Task: estimate the HSEsol result for beta-Sn₃N₄ (0001) (film thickness 8.6 Å).
Answer: electron affinity (EA) 5.55 eV

Q: What does PBEsol give for Al₃As₂Sb (100) in I4̄m2, tetragonal (film thickness 4.2 Å)?
A: The electron affinity (EA) is 3.67 eV.

Task: estimate the PBE+D3(BJ) result for a sheet of SnPtS2Se2 in Pm (2 layers) (remark: doubtful).
Answer: electron affinity (EA) 4.45 eV

Q: What does LDA give for PbSbAsO₆ (112̄0) in P312, trigonal (film thickness 7.7 Å)?
A: The electron affinity (EA) is 5.10 eV.

Task: estimate the PBEsol result for Cu₂Na₃F₅ (110) in I4/mmm, tetragonal (film thickness 9.5 Å).
Answer: electron affinity (EA) 3.44 eV

Q: What does MS2 give for tetragonal BaO₂ (001) (film thickness 6.9 Å)?
A: The electron affinity (EA) is 1.67 eV.

Task: estimate the LDA result for ordered In₀.₅Al₀.₅As (112̄0) in P3m1, trigonal (film thickness 8.3 Å).
Answer: electron affinity (EA) 3.92 eV

Task: estimate the PBEsol result for the (11-20) surface of GaAlN2 in P3m1 (6.3 Å film).
Answer: electron affinity (EA) 3.64 eV

Task: estimate the PBE0@PBE result for ordered CdSe₀.₅Te₀.₅ (112̄0) in P3m1, trigonal (film thickness 6.7 Å).
Answer: electron affinity (EA) 3.31 eV

Q: What does MS2 give for layered hexagonal AlN (101̄0) (film thickness 8.6 Å)?
A: The electron affinity (EA) is 2.68 eV.
As measured, AlN (phase not stated) has an electron affinity of 1.9 eV (clean surface, approximate).

Q: What does PBE+D3(BJ) give for a two-dimensional (2D) nanosheet of ordered Sb₂S₀.₅SeTe₁.₅ in Cm, monoclinic (1 ML) (remark: doubtful)?
A: The electron affinity (EA) is 4.12 eV.

Q: What does PBE0@PBE give for ordered Hf₀.₅Zr₀.₅O₂ (010) in P2₁/m, monoclinic (film thickness 7.1 Å)?
A: The electron affinity (EA) is 1.09 eV.